DFT results

Task: estimate the r²SCAN result for amorphous Ge–Sb–Te–S (23 at.% Ge, 29 at.% Sb, 9 at.% Te and 39 at.% S) (remark: a learned potential made the glass).
Answer: static relative permittivity 20.9

Task: estimate the r²SCAN+rVV10 result for amorphous silicon aluminum oxynitride (Si0.85Al0.15O1.4N0.35) (remark: a learned potential made the glass).
Answer: density 2.586 g/cc, modulus of elasticity 111 GPa, cation coordination number (mean) 4.04, average nearest-neighbor bond length 1.677 Å and per-atom formation energy -2.52 eV per atom

Q: What does r²SCAN+rVV10 give for amorphous Hf0.52Lu0.43Zr0.05Ox (remark: a learned potential made the glass)?
A: The density is 9.119 g/cc, the modulus of elasticity is 139 GPa, the cation coordination number (mean) is 6.24, the average nearest-neighbor bond length is 2.165 Å and the per-atom formation energy is -3.75 eV per atom.

Q: What does r²SCAN give for amorphous Zr71Au19Cu10 (remark: a learned potential made the glass)?
A: The density is 8.614 g/cc, the average atomic coordination is 12.3, the average nearest-neighbor bond length is 3.097 Å and the per-atom formation energy is -0.182 eV per atom.

Q: What does r²SCAN+D3 give for amorphous As19Ge15S66 (remark: a learned potential made the glass)?
A: The ΔE_form is -0.166 eV per atom.

Q: What does r²SCAN+rVV10 give for amorphous Zn0.55Ga0.34Hf0.11Ox (remark: a learned potential made the glass)?
A: The density is 5.966 g/cc, the modulus of elasticity is 103 GPa, the cation coordination number (mean) is 4.52, the average nearest-neighbor bond length is 1.971 Å and the per-atom formation energy is -2.03 eV per atom.

Q: What does HSE06 give for amorphous As–Sb–S (27 at.% As, 18 at.% Sb and 55 at.% S) (remark: a learned potential made the glass)?
A: The theoretical band gap Eg excluding band-tail states is 2.43 eV.

Q: What does r²SCAN give for amorphous hafnium magnesium aluminum oxynitride (Hf0.5Mg0.26Al0.24O0.648N0.648) (remark: a learned potential made the glass)?
A: The static relative permittivity is 19.7.

Q: What does r²SCAN give for amorphous Hf0.43Si0.39Al0.18Ox (remark: a learned potential made the glass)?
A: The static relative permittivity is 9.29.

Q: What does r²SCAN with HSE06's shift give for amorphous Hf0.71Lu0.18Zr0.11Ox (remark: a learned potential made the glass)?
A: The theoretical band gap energy by the Tauc method is 5.33 eV and the refractive index at 633 nm is 2.089.

Task: estimate the r²SCAN result for amorphous Fe82B12Co6 (remark: a learned potential made the glass).
Answer: density 7.549 g/cc, average atomic coordination 12.4, average nearest-neighbor bond length 2.519 Å and per-atom formation energy 0.0660 eV per atom

Q: What does r²SCAN give for amorphous Ge–As–Se (5 at.% Ge, 27 at.% As and 68 at.% Se) (remark: a learned potential made the glass)?
A: The static relative permittivity is 9.18.

Q: What does a learned potential give for amorphous silicon titanium oxide (Ti/(Si+Ti) = 0.05)?
A: The density is 2.198 g/cc, the atomic density (N) is 65.00 atoms/nm³ and the mean coordination number (CN) of cations is 4.007.

Task: estimate the a learned potential result for amorphous Ge–S (34 at.% Ge and 66 at.% S).
Answer: density 2.555 g/cc, atomic density (N) 33.56 atoms/nm³ and average coordination number Z 2.681

Task: estimate the r²SCAN+rVV10 result for amorphous In30Si30W20Zn20 oxide (remark: a learned potential made the glass).
Answer: density 5.280 g/cc, modulus of elasticity 69.3 GPa, cation coordination number (mean) 4.73, average nearest-neighbor bond length 1.917 Å and per-atom formation energy -2.26 eV per atom

Task: estimate the r²SCAN with HSE06's shift result for amorphous Si0.58B0.42Ox (remark: a learned potential made the glass).
Answer: theoretical band gap energy by the Tauc method 8.33 eV and refractive index at 633 nm 1.476